First-principles data

formula  case  theory  remark  axial ⁹¹Zr hyperfine coupling b (A∥ = a + 2b) [MHz]
monoclinic zirconia  Si substituting for Zr neighboring C substituting for O, charge -1, spin 1/2, on the O site with 4 Zr at a mean 2.21 Å, about C1 symmetry, nucleus: Zr with 6 O at 2.07 to 2.31 Å and 1 C at 2.57 Å, 2.57 Å from the atom with the most spin  r²SCAN on HSE06 geometries  this charge is never the stable one; the isotropic part lacks core polarization; in a test radical the isotropic part was over 25% off the all-electron value  -2.15